Calculated properties

formula; space group; system; method; remark; result
a single Al adatom at a B step (with a triangular microfacet), with Cu in every second site of its edge, of Al(111); -; -; transition-state theory on PBEsol with r²SCAN+rVV10's prefactor; "the same calculation in r2SCAN+rVV10 missed its lab check on barriers; the added element's arrangement is assumed"; "rate constant k(25 °C) per path for descent of the step by hopping 2.4e+08 s⁻¹; rate constant k(100 °C) per path for descent of the step by hopping 1.6e+09 s⁻¹; rate constant k(250 °C) per path for descent of the step by hopping 1.4e+10 s⁻¹; rate constant k(400 °C) per path for descent of the step by hopping 4.8e+10 s⁻¹"
α-aluminum oxide; R-3c, No. 167; Co(Al), charge -2, spin 1, about C3 symmetry, nucleus: Al with 6 O at 1.78 to 2.00 Å, 3.56 Å from the atom with the most spin, mean of 3 alike; DD-PBE0 on HSE06 geometries; -; "e²qQ/h of ²⁷Al -5.97 MHz; Voronoi spin population of the atom 0.001 electrons"
tetragonal SrTiO₃(001) surface with TiO₂ termination, bare to begin with, plus 14.9 adsorbed HF per nm²; -; 1.21 nm^2 surface supercell; r²SCAN+rVV10; "a rebuilt layer, which a real surface needn't reach; from a provisional projection"; "average H–O ICOHP of added H bonded to 1 O -9.29 eV; average H–O ICOBI of added H atoms coordinated to 1 O 0.75"
NH₂ adsorbed on the (0001) surface of Ru precovered with 1.9 Me-amd per nm²; -; 1.59 nm² cell, Me-amd: N,N'-dimethylacetamidinate; rev-vdW-DF2; this method missed its lab check on clean surfaces; ΔE_form (ref. NH₃(g) and H₂(g)) -0.52 eV
amorphous gallium zinc oxide with an atomic Ga:Zn ratio of 5:1; -; "O atom (bonded to 2 Ga and 1 Zn; 3.28 Å from the defect) (the higher in coupling of 2 such) at an O vacancy (charge +2; the missing O was bonded to 3 Ga and 1 Zn; nearest metals Ga at 1.9 Å, Ga at 2.3 Å, Zn at 2.5 Å, Ga at 2.8 Å and Ga at 3.0 Å)"; LAK on r²SCAN geometries; "such values missed their lab check; a learned potential made the glass; includes a lasting rearrangement of the glass"; C_Q (e²qQ/h) of ¹⁷O 4.93 MHz
polar orthorhombic (Pca21) ZrO2 with Y on 6.25% of the cation sites and H on 3.12% of the anion sites; -; stress-free, one quasi-random Zr30Y2O62H2 cell, single domain, axis 1 the long one and 3 along the polarization as counted from fluorite; DFT (r2SCAN); not checked against measurements; "piezoelectric coefficient e33 -1.36 C/m2; piezoelectric coefficient e31 -1.69 C/m2; piezoelectric coefficient e32 -1.78 C/m2; piezoelectric coefficient e15 -0.25 C/m2; piezoelectric coefficient e24 0.68 C/m2"
Cl interstitial in amorphous In-Ga-Zn-O (In:Ga:Zn = 1:3:2); -; at a site where it is a chloride anion at net charge -1, Cl bound to Ga neighbors at 2.35 and 2.55 Å, electron chemical potential at the CBM, μ_Cl = ½μ(Cl₂); DFT (r2SCAN); "a learned potential made the glass; not checked against measurements; one site in one model; includes a lasting rearrangement of the glass"; ΔE_f (charge -1) -1.25 eV
diniobium nitride; P-31m, No. 162; Ca(Nb), chemical potentials bounded by the elemental phases or spontaneous vacancy formation, competing compounds not considered; optB86b-vdW on r²SCAN geometries; not checked against measurements; "dissolution energy of Ca from bulk Ca (Nb-rich) 1.44 eV; dissolution energy of Ca from bulk Ca (N-rich) -0.14 eV"
gaseous AlMe(NMe3); -; name: methyl(trimethylamine)aluminium; binary-encounter-Bethe (BEB) theory on G0W0 levels//ωB97X-D3(BJ); not checked against measurements; "total electron-impact ionization cross section Q_ion(50 eV) 18.8 Å²; total electron-impact ionization cross section Q_ion(70 eV) 19.2 Å²; total electron-impact ionization cross section Q_ion(100 eV) 18.2 Å²; total electron-impact ionization cross section Q_ion(200 eV) 13.9 Å²; total electron-impact ionization cross section Q_ion(500 eV) 7.93 Å²; total electron-impact ionization cross section Q_ion(1000 eV) 4.75 Å²"
AuSn; P63/mmc; NiAs-type structure, in tension along [0001], other stresses relaxed; DFT (r2SCAN); -; "E_strain at tensile strain ε = 1% 0.7 meV/atom; E_strain at tensile strain ε = 2.5% 4.4 meV/atom; E_strain at tensile strain ε = 5% 15.2 meV/atom; E_strain at tensile strain ε = 6.2% 21.9 meV/atom; E_strain at tensile strain ε = 6.6% 24.1 meV/atom; E_strain at tensile strain ε = 7.5% 28.7 meV/atom"
the reaction SiCl2I2* → SiClI2* + Cl* on Sc/Si-terminated ScSi(010) (axes c < a < b); -; -; harmonic transition-state theory on RPBE//rev-vdW-DF2; "a lower path, on which other bonds change too, may exist; it probably has a faster way to split; only an estimate, as no saddle converged; a reactant or product has no intact minimum"; log10 of the reverse reaction rate per site in s⁻¹ at unit coverages and 300 °C -16.3
the reaction (CH3)3CNH2* → CH3C(CH2)(CH3)NH2* + H* on Rh(111) precovered with 3.0 CH2CHCH2 per nm²; -; 1.01 nm² cell; harmonic transition-state theory on optB88-vdW//rev-vdW-DF2; "the same calculation in rev-vdW-DF2 missed its lab check on clean surfaces' barriers; any barrier to entering the layer is left out; may be too fast, as any rise to the separated fragments isn't counted"; log10(s_r) at 300 °C, with s_r the reactive sticking coefficient without blocking by the layer -6.5
diamond (carbon); -; substitutional Mn, charge 0, spin 1/2, about D2d symmetry, nucleus: C with 4 C at 1.51 to 1.55 Å, 2.56 Å from the atom with the most spin, mean of 8 alike; PBEsol on HSE06 geometries; -; "carbon-13 contact hyperfine coupling 4.74 MHz; anisotropic ¹³C HFC A_aniso (A∥ = A_iso + 2A_aniso) 1.39 MHz; Voronoi spin population of the atom 0.004 electrons"
elementary step SiH₃CH₃* → SiH₂CH₃* + H* on the Si termination of NiSi₂(111) at 15.6 nm⁻² Ni precoverage; -; cell cross-section 1.15 nm^2; rev-vdW-DF2; -; "d(Si–H) at the transition state for the bond being cleaved 2.11 angstrom; imaginary frequency of the transition state (magnitude, rigid slab) 121 cm^-1; q_Bader(ads) at the TS 0.04 e; E_ZPE(TS) − E_ZPE(IS) -0.03 eV"
monoclinic gallium(III) oxide; -; Li(Ga)-Zn(Ga) complex, charge 0, spin 1/2, on the Ga site with 4 O at a mean 1.84 Å and the Ga site with 4 O at a mean 1.84 Å, about C1 symmetry, nucleus: Ga with 4 O at 1.82 to 1.87 Å, 1.87 Å from the atom with the most spin; hybrid DFT (HSE06); the isotropic part lacks core polarization; "⁶⁹Ga isotropic hyperfine coupling -75.4 MHz; Ga-69 dipolar hyperfine constant A_dip (A∥ = A_iso + 2A_dip) 1.33 MHz"
amorphous multicomponent oxide with In, Ga and Zn cations in a mole ratio of 2:1:2; -; "In atom (with a share of the trapped electrons; neighbours O at 2.12, 2.22 and 2.29 Å; nearest metal Ga at 2.73 Å; 1.62 Å from the defect) at an O vacancy holding one H (charge -1; as H on metal; the missing O was bonded to 2 In and 1 Ga; nearest metals Ga at 1.6 Å, In at 1.6 Å, In at 2.8 Å, Ga at 3.2 Å and Zn at 3.5 Å)"; HSE06 on r²SCAN geometries; "such values missed their lab check, which had only other elements; a learned potential made the glass; it may ionize in a larger cell; metals trap two of the electrons, and in HSE06 such forms are almost never as stable as charge +1"; "C_Q(¹¹⁵In) -415 MHz; quadrupole asymmetry parameter η 0.24"
amorphous indium zinc oxide with an atomic In:Zn ratio of 1:3; -; "O atom (bonded to 4 Zn; 3.06 Å from the defect) at interstitial H (charge -1; as H on metal; nearest metals Zn at 1.6 Å, Zn at 1.7 Å, Zn at 2.0 Å, Zn at 2.6 Å and Zn at 3.4 Å)"; DFT (r2SCAN); "such values missed their lab check; a learned potential made the glass; usually not the lowest form at this charge"; "C_Q (e²qQ/h) of ¹⁷O 2.69 MHz; quadrupole asymmetry parameter η 0.32"
amorphous multicomponent oxide with In, Ga and Zn cations in a mole ratio of 2:1:1; -; "In atom (neighbours O at 2.13, 2.16, 2.17 and 2.28 Å; H at 1.75 Å; nearest metal Ga at 3.16 Å; 1.75 Å from the defect) at two interstitial H from a split H2 (charge 0; as one H on metal and a hydroxyl; the metals nearest to either H are In at 1.7 Å, Zn at 2.5 Å, Ga at 2.6 Å, In at 2.6 Å and Ga at 3.0 Å)"; r²SCAN ΔSCF; "not checked against measurements; a learned potential made the glass; the structure isn't a minimum in HSE06"; E_B(In 3d) − ⟨E_B(In 3d, defect-free film)⟩ -0.12 eV
the gas-phase abstraction Ti(CH3)Cl3 + H → Ti(CH2)Cl3 + H2; -; -; PBE0-D3(BJ)//ωB97X-D3(BJ); the same calculation in ωB97M-V missed its lab check on transition metals' reaction enthalpies; heat of reaction ΔH at 298 K -12.2 kJ/mol
polar orthorhombic (Pca21) ZrO2 with Nd on 6.25% of the cation sites and compensating vacancies on 1.56% of the O sites; -; (001) film at +2% biaxial strain, one quasi-random Zr30Nd2O63 cell, uniform polarization reversal through the tetragonal structure; HSE06 on r²SCAN+rVV10 geometries; "the band's highest image may be no saddle; the tetragonal structure is distorted; 4f levels left out"; computed bandgap (at the transition state) 4.93 eV
elementary step CH₃OH* → CH₂OH* + H* on I-covered Mo(321) with 6.3 preadsorbed I atoms per nm²; -; cell cross-section 1.11 nm^2; r²SCAN+rVV10//rev-vdW-DF2; "the same calculation in rev-vdW-DF2 missed its lab check on clean surfaces' barriers; the layer rearranges into a higher form than its reference, and a lower one may exist"; "barrier height from the adsorbed reactant to the transition state 1.09 eV; reverse reaction barrier with respect to separately adsorbed products 1.20 eV; transition-state energy relative to the gas-phase reactant 0.23 eV; transition-state energy relative to that on the clean surface, both referenced to the gas phase 0.74 eV"
cobalt; P6₃/mmc, No. 194; (10-10) equi-biaxial tensile straining with free Poisson relaxation perpendicular to the plane; DFT (PBEsol); past the first instability in PBEsol; "dilatation (V − V_0)/V_0 at ε_biaxial = 8% 10.0 %; dilatation (V − V_0)/V_0 at ε_biaxial = 10% 12.2 %; dilatation (V − V_0)/V_0 at ε_biaxial = 11.4% 13.5 %; dilatation (V − V_0)/V_0 at ε_biaxial = 12% 14.0 %; dilatation (V − V_0)/V_0 at ε_biaxial = 13% 14.7 %; dilatation (V − V_0)/V_0 at ε_biaxial = 14% 15.9 %"
trimethylsilylated α-cristobalite SiO₂(101) with 2.4 OSiMe3 and 2.4 OH per nm²; -; etch step (*O)Si(CH3)3 + HF(g) + MeOH(g) → (*O)SiF(CH3)2 + CH3OH(g) + CH4(g) (HF replacing CH3, with MeOH as the proton's relay), 1.63 nm^2 surface supercell; HSE06-D3(BJ)//r²SCAN+rVV10; r2SCAN+rVV10 missed its lab check on barriers; "activation energy E_a, referenced to the adsorbed state 2.34 eV; apparent activation barrier relative to the separated reactants 1.10 eV; reverse activation energy from the adsorbed products 3.68 eV"
bare InSb(110); -; "reaction PH2C(CH3)3(g) → PHC(CH3)3* + H* (dissociative adsorption; PHC(CH3)3 goes to the In atom and H to the Sb atom) at two bonded surface atoms (bare In and bare Sb), periodic surface cell, 1.80 nm²"; r²SCAN+rVV10; not checked against measurements; "adsorption energy prior to reaction, negative for binding -1.05 eV; energy of reaction, from isolated reactants to product -0.29 eV"